DFT results

## C2/m Hf2Te(001) on R3m InSe(0001)
r²SCAN+rVV10 with HSE06 band edges results
remark: this method failed a lab check: a barrier's change between two metals on one substrate
electron Schottky barrier: 0.12 eV
hole Schottky barrier: 1.01 eV

## ScGa3 contact to 6H-SiC(0001)
r²SCAN with HSE06 band edges results
remark: this method failed its lab check
electron Schottky barrier: 0.82 eV
hole Schottky barrier: 2.09 eV